Simulation summary

1. fluorinated bixbyite Y2O3(111) with 3.1 F/nm², reaction YI2* + F* + SiI4(g) → YI3* + SiFI3(g) at a top Y atom (originally bonded to 3 O and 3 F), 1.94 nm² surface cell: HSE06-D3(BJ)//r2SCAN+rVV10 (remark: not checked against measurements; a state may be metastable) ligand-uptake reaction energy -0.37 eV